Calculated properties

formula; symmetry; system; functional; remark; result
bare Rh(111); -; ordered monolayer of the phosphonic acid C12H27O3P (R-PO(OH)2 → RPO3* + H2, R = dodecyl), 4.6 molecules per nm², 2 per cell; optB88-vdW on rev-vdW-DF2 geometries; "not checked against measurements; noisy by about 0.05 eV"; bare-substrate work function 5.47 eV
Pb2ZrTiO6; R3m; interstitial Fe; r2SCAN with HSE06 band edges; "a lower state may be missing; less sure for a partly filled d or f shell; the host's gap is unsure"; "trap level Et − Ev (+1/0) 3.10 eV; trap depth Ec − Et (+1/0) 0.78 eV"
amorphous gallium-zinc oxide (1:1 Ga:Zn); -; "O atom (bonded to 1 Ga and 2 Zn; 3.74 Å from the defect) at an O vacancy holding one H (charge +1; as H on metal; the missing O was bonded to 1 Ga and 2 Zn; nearest metals Zn at 1.6 Å, Zn at 1.9 Å, Ga at 2.8 Å, Ga at 3.2 Å and Ga at 3.4 Å)"; DFT-r2SCAN; "such values missed their lab check; a learned potential made the glass; includes a lasting rearrangement of the glass"; "¹⁷O C_Q 4.31 MHz; asymmetry parameter of the nuclear quadrupole interaction 0.77"
clean InP(110); -; "surface P atom (bonded to H and 3 In; 0.4 Å below the adsorbate-free surface's top heavy atom) beside the adsorbed product of the step H2 → H* + H* (H2 dissociates at a bond to H), 0.68 nm⁻² coverage"; r2SCAN ΔSCF on r2SCAN+rVV10 geometries; "its lab check passed, but had no case like this; the product may have lower forms"; "P 2p3/2 BE (vs. E_vac of the adsorbate-free surface, one-point calibration to experiment) 134.10 eV; ΔBE(P 2p3/2) vs. the substrate peak 0.77 eV; initial-state component of the P 2p3/2 binding energy shift with respect to the substrate line 0.30 eV; final-state (screening) contribution to the P 2p3/2 binding energy shift from the substrate line 0.47 eV"
ordered Hf0.5Zr0.5O2; P-1; Hf-site Pd, alloy with an ordered atomic arrangement; DFT-HSE06; -; "distance between Pd and its nearest neighbor O in the 0 charge state 1.93 Å; displacement of Pd from the lattice site in charge state 0 0.30 Å; distance between Pd and its nearest neighbor O in the -1 charge state 1.96 Å; displacement of Pd from the lattice site in charge state -1 0.30 Å; distance between Pd and its nearest neighbor O in the -2 charge state 1.96 Å; displacement of Pd from the lattice site in charge state -2 0.79 Å"
oxidative addition reaction RuH2(PF3)3 + SiH2Cl2 → RuH2(SiH2Cl)Cl(PF3)3 in the gas phase; -; -; ωB97X-D3(BJ); an atom bridges the metal and another atom in the product; "Si–Cl distance in the product (broken bond) 2.68 Å; MBO(Si···Cl) for the cleaved bond in the product 0.25; r(Ru–Si) for the bond formed in the product 2.45 Å; Mayer bond order of the new Ru-Si bond in the product 0.55; r(Ru–Cl) for the bond formed in the product 2.40 Å; Mayer bond order of the new Ru-Cl bond in the product 0.75"
a single Mn adatom at a close-packed step of Pt(100); -; -; transition-state theory on RPBE with r2SCAN+rVV10's prefactor; the same calculation in r2SCAN+rVV10 missed its lab check on barriers; "terrace diffusion hop rate per path at 25 °C 0.074 s⁻¹; terrace diffusion hop rate per path at 100 °C 42 s⁻¹; terrace diffusion hop rate per path at 250 °C 59000 s⁻¹; terrace diffusion hop rate per path at 400 °C 3.3e+06 s⁻¹"
Sn at the Σ3 symmetric tilt boundary with (112) boundary plane and [1-10] tilt axis in fcc Ir; -; preferred segregation site, areal solute density 1/0.72 nm⁻²; DFT-r2SCAN; -; "nearest Ir neighbour distance from the Sn solute 2.65 Å; QTAIM charge of the Sn solute 1.11 e; atomic volume of the Sn solute (Voronoi) 16.3 Å³"
reaction AlH(CH3)2* → AlH(CH3)* + CH3* on Al-terminated θ-CuAl2(001) precovered with 3.8 (Cp) per nm²; -; surface cell area 1.83 nm²; r2SCAN+rVV10//rev-vdW-DF2; "the same calculation in rev-vdW-DF2 missed its lab check on clean surfaces' barriers; the barrier may be far too high, as the path may not begin at the reactant's lowest pose; the saddle has no imaginary mode on a rigid slab; the surface itself rearranges; the layer rearranges into a higher form than its reference, and a lower one may exist; the search may have missed a lower arrangement of the layer"; energy of the activated complex relative to the reactant in the gas phase 0.38 eV
a-SiO2 (1.4 free OH nm⁻²); -; "etch step (*O)2SiF2 + HF(g) + H2O(g) → (*O)SiF3 + *OH + H2O(g) (HF breaking the Si-O back bond, with H2O as the proton's relay; once the site has reacted with 1 HF), 1.45 nm² slab cell, reaction at the Si with starting bonds of 1.58 and 1.58 Å to F and 1.59 and 1.61 Å to O, of which the 1.61 Å one is cleaved"; transition-state theory on rev-vdW-DF2//r2SCAN+rVV10; "r2SCAN+rVV10 missed its lab check on barriers; one patch of a glass that a learned potential made; one site of one small amorphous model; the surface is metastable, as it has a lower form"; "log10 of the rate constant in s⁻¹ for reaction from the adsorbed state at 25 °C -5.6; log10 of the rate constant in s⁻¹ for reaction from the adsorbed state at 250 °C 1.5; log10 of the rate constant in s⁻¹ for reaction from the adsorbed state at 600 °C 5.2"
TiN(001)–amorphous ZrO2–TiN(001) junction with O added at an areal density of 5.2 nm⁻²; -; "Ti atom (bonded to 5 N at 2.03 to 2.16 Å and 1 O at 2.19 Å; bonded to the added O; 2.1 Å into the electrode from the electrode's outer plane) at O on N's site (4.3 Å into the electrode from the electrode's outer plane) in a stack"; PBEsol ΔSCF on r2SCAN geometries; "atoms' shifts narrowly missed their lab check; one small model of the interface"; "Ti 2p3/2 BE (vs. EF, calibrated to one measured line) 455.80 eV; Ti 2p CLS vs. the average BE in the defect-free electrode interior 0.27 eV; Ti 2p ΔBE (initial-state part, ref. mean BE inside the electrode without the defect) 0.41 eV; Ti 2p BE shift due to core-hole screening, relative to the mean line inside the electrode with the defect absent -0.14 eV"
gas-phase reaction AlMe2(NiPr2) → AlMe2(NHiPr) + propene; -; -; PBE0-D3(BJ); not checked against measurements; entropy change from reactants to transition state at 298 K and 1 bar, one step 5 J/(mol K)